Simulation summary

EAM (force field) gives Al4Ti3W9 [C2] a bulk modulus of 236 GPa.